CsSmSe$_2$ (space group R$\bar{3}$m) | r2SCAN+rVV10 (remark: 4f moments left out) | net magnetization: 0.00 Bohr magnetons per atom
MoSi (space group P2$_1$3) | DFT (r2SCAN) | net magnetization: 0.00 Bohr magnetons per atom
Y$_4$HgS$_2$ (space group Cmcm) | DFT (r2SCAN) | net magnetization: 0.00 Bohr magnetons per atom
ScTiN2 (space group R-3m) | DFT (PBEsol) | net magnetization: 0.00 Bohr magnetons per atom
Ga$_2$Al$_4$O$_8$(O$_2$) (space group Pnnm) | r2SCAN+rVV10 | net magnetization: 0.00 Bohr magnetons per atom
Li$_2$BeSiO$_4$ (space group Pc) | DFT (r2SCAN) | net magnetization: 0.00 Bohr magnetons per atom
Mn$_3$Ni$_{12}$Cu (space group P4/mmm) | DFT (r2SCAN) | net magnetization: 1.16 Bohr magnetons per atom
W$_8$Mo (space group I4/mmm) | DFT (r2SCAN) | net magnetization: 0.00 Bohr magnetons per atom
Pt$_{31}$IrS$_{32}$ (space group Immm) | DFT (r2SCAN) | net magnetization: 0.00 Bohr magnetons per atom
Sr$_3$MgCd$_3$ (space group C2/m) | r2SCAN+rVV10 | net magnetization: 0.00 Bohr magnetons per atom
As$_8$Te$_3$ (space group R$\bar{3}$m) | r2SCAN+rVV10 | net magnetization: 0.00 Bohr magnetons per atom
SrIn$_2$As$_2$ (space group P6$_3$/mmc) | DFT (r2SCAN) | net magnetization: 0.00 Bohr magnetons per atom
DyRhGa$_5$ (space group P4/mmm) | DFT (r2SCAN) (remark: 4f moments left out) | net magnetization: 0.00 Bohr magnetons per atom
AgHgS (space group C2/m) | hybrid DFT (HSE06) | net magnetization: 0.00 Bohr magnetons per atom
Re$_3$Fe$_{13}$ (space group Amm2) | DFT (r2SCAN) | net magnetization: 1.99 Bohr magnetons per atom
La$_4$Ir$_6$O$_{19}$ (space group I23) | DFT (PBEsol) (remark: the magnetic order is undecided) | net magnetization: 0.02 Bohr magnetons per atom
Tl$_2$Ba$_3$O$_6$ (space group I4/mmm) | DFT (r2SCAN) | net magnetization: 0.00 Bohr magnetons per atom
Ni$_4$CdSb$_{12}$ (space group Im$\bar{3}$) | r2SCAN+rVV10 | net magnetization: 0.00 Bohr magnetons per atom
MgSnTeO$_6$ (space group P$\bar{3}$1c) | DFT (r2SCAN) | net magnetization: 0.00 Bohr magnetons per atom
Sc$_2$O$_2$(TeO$_3$) (space group P2$_1$/c) | DFT (r2SCAN) | net magnetization: 0.00 Bohr magnetons per atom
Tl2HfF6 (space group P-3m1) | DFT (r2SCAN) | net magnetization: 0.00 Bohr magnetons per atom
BaGeN$_2$ (space group Pbca) | hybrid DFT (HSE06) | net magnetization: 0.00 Bohr magnetons per atom
MoAl31Bi16Sb16 (space group C2) | r2SCAN+rVV10 | net magnetization: 0.05 Bohr magnetons per atom
NaYTiO4 (space group Pbcm) | DFT (r2SCAN) | net magnetization: 0.00 Bohr magnetons per atom
Hf$_4$N (space group Pmna) | DFT (r2SCAN) | net magnetization: 0.00 Bohr magnetons per atom
MgZr2Be2 (space group P4/mbm) | DFT (r2SCAN) | net magnetization: 0.00 Bohr magnetons per atom
Ba$_2$GaSe$_4$ (space group P2$_1$/c) | r2SCAN+rVV10 | net magnetization: 0.00 Bohr magnetons per atom
ZrF$_4$ (space group I4/mmm) | r2SCAN+rVV10 | net magnetization: 0.00 Bohr magnetons per atom
Nd2Nb3Si4 (space group Pnma) | DFT (r2SCAN) (remark: 4f moments left out) | net magnetization: 0.00 Bohr magnetons per atom
BaWN$_3$ (space group P2$_1$/c) | DFT (r2SCAN) | net magnetization: 0.00 Bohr magnetons per atom
Sr$_3$Sb$_2$Te$_2$S$_4$ (space group R$\bar{3}$m) | r2SCAN+rVV10 | net magnetization: 0.00 Bohr magnetons per atom
Co4SnSb12 (space group Im-3) | DFT (r2SCAN) | net magnetization: 0.00 Bohr magnetons per atom